DFT results

* ZrPt4Au4 (I4/mmm): DFT-LDA density of states within about 0.2 eV of the Fermi level 0.269 states/eV per atom
* SrCo3V4O12 (Im-3, No. 204): r2SCAN meta-GGA magnetic moment 0.65 μB per atom
* C10H10Cl4N2Pt (C2/m, No. 12), at 3 GPa: rev-vdW-DF2 calculated band gap 0.85 eV
* LiRhSe2 (P-3m1, No. 164), at 16 GPa: WC volume 14.7 Å³ per atom
* La2CrAlO6 (P4/mmm, No. 123): DFT-LDA (remark: not the ground state) magnetic moment 0.30 μB per atom
* Ir2Rh3Ag (P3m1), +0.75% uniaxial strain along [0001]: SCAN+rVV10 (remark: doubtful: the cell isn't fully relaxed) calculated band gap 0.00 eV
* Xe (P63/mmc, No. 194), at 4.5 GPa: EV93 calculated smallest direct gap 7.647 eV; vs expt.: Xe (fcc, Fm-3m) at ambient pressure: band gap = 9.3 eV
* Nb2Co3Al (P4/mmm), +4.5% biaxial strain in the (110) plane, other dimensions held: MACE-MPA-0 (machine-learned potential) energy relative to the unstrained cell 66.54 meV/atom, mean in-plane stress, positive in tension 15.35 GPa
* C16H4I4N4 (P-1, No. 2), at 1.5 GPa: HSE12s calculated smallest direct gap 1.821 eV
* K2TeCl4I2 (I4/mmm, No. 139): PET-OMat-S (machine-learned potential) formation energy -1.23 eV per atom
* LuNi3Si2 (P6/mmm, No. 191): AM05 density of states within about 0.2 eV of the Fermi level 0.665 states/eV per atom
* TiMoReS6 (Cm): r2SCAN+D3(BJ) formation energy -1.07 eV per atom
* LuI3 (P63/m, No. 176): r2SCAN+D3(BJ) volume 42.9 Å³ per atom
* Cr2TaNbC4 (Cmmm, No. 65): HSE06 hybrid DFT density of states within about 0.4 eV of the Fermi level 0.136 states/eV per atom, spin polarisation near the Fermi level 1.66 %, largest spin moment on one atom 2.553 μB
* Co2P2O7 (C2/m, No. 12), moments aligned ↑↑↓: HSE06 hybrid DFT calculated band gap 4.41 eV
* Mo2CrTaN4 (P-3m1): HSE06 hybrid DFT volume 9.6 Å³ per atom
* Ba4Hf3O10 (I4/mmm, No. 139): r2SCAN meta-GGA formation energy -3.65 eV per atom
* Mo3Co2Ni (P-6m2, No. 187): PET-OMat-S (machine-learned potential) (remark: doubtful: the cell is unstable against strain in DFT) shear modulus (Hill average) 34.49 GPa, Young's modulus (Hill average) 98.39 GPa, elastic constant C11 266.4 GPa, elastic constant C12 256.1 GPa, elastic constant C13 149.9 GPa, elastic constant C33 355.9 GPa
* C6H14N4O4Te2 (P-1), at 2 GPa: vdW-DF3-opt1 calculated smallest direct gap 1.399 eV
* IrPt4Ag3 (P3m1, No. 156): MS-B86bl (remark: doubtful) largest spin moment on one atom 0.153 μB
* NbMo5 (Cmmm): DFT (PBEsol) lowest optical phonon at the zone centre (negative if imaginary) 165.4 cm⁻¹
* SrAl2ZrO6 (R32, No. 155): PBE0@PBE calculated smallest direct gap 6.123 eV
* H8NC3Cl (P21/c, No. 14), uniaxially strained by +2.4% along [010], zero transverse strain: HSE06 hybrid DFT calculated band gap 6.92 eV
* L12 TiPt3, -1% uniaxial deformation along [110]: r2SCAN meta-GGA energy relative to the unstrained cell 1.569 meV/atom, uniaxial stress, positive in tension -3.386 GPa
* PtHg4Cu3 (Pmmm, No. 47): HSE06 hybrid DFT volume 16.8 Å³ per atom
* Ti5Cu3Al2 (P3m1): TM density of states within about 0.2 eV of the Fermi level 0.794 states/eV per atom
* SrAu2Ga2 (Fddd, No. 70): PET-OMat-S (machine-learned potential) volume 23.3 Å³ per atom
* SrPbSi (Pnma, No. 62): DFT (PBEsol) volume 27.6 Å³ per atom
* WV2CN2 (I4/mmm, No. 139): DFT (PBEsol) density 9.857 g/cm³, mean distance to the nearest neighbour 2.054 Å, lattice constant a 2.966 Å, lattice constant c 12.48 Å, mean distance from the W site to its 6 nearest neighbours 2.104 Å
* Ti6MoFe (I4/mmm, No. 139), uniaxially strained by +2.25% along [001], zero transverse strain: EAM (force field) energy relative to the unstrained cell 3.382 meV/atom, uniaxial stress, positive in tension 2.815 GPa
* CdAl2O4 (P-42m, No. 111): HSE06 hybrid DFT calculated smallest direct gap 4.161 eV, shear modulus (Hill average) 42.89 GPa, Young's modulus (Hill average) 114.5 GPa, elastic constant C11 146.3 GPa, elastic constant C12 114.7 GPa, elastic constant C13 82.10 GPa
* NaCu2VTe4 (P-42m, No. 111): MACE-MPA-0 (machine-learned potential) elastic constant C11 37.37 GPa, elastic constant C12 4.23 GPa, elastic constant C13 4.61 GPa, elastic constant C33 7.23 GPa, elastic constant C44 -3.49 GPa